Simulation summary

wurtzite aluminum arsenide, neutral native arsenic interstitial, 36-atom supercell, Al-rich conditions / LDA (remark: doubtful: it includes the strain energy of another functional's geometry) / E_form: 3.51 eV
ordered Mg0.5Cd0.5Se (R3m, rhombohedral), (11-20) slab, film thickness 4.3 Å / r2SCAN / ionization potential: 6.37 eV
Ta2NbGe4Si2 (C222, orthorhombic), (001) slab, film thickness 20.0 Å / PBE / E_vac − EF: 4.36 eV
Ta3Nb3HgSn (R3, rhombohedral) / RPBE (remark: doubtful: it includes the strain energy of another functional's geometry) / enthalpy of mixing ΔH_mix from the Pm-3 end members Nb6HgSn and Ta6HgSn: -4.128 meV per atom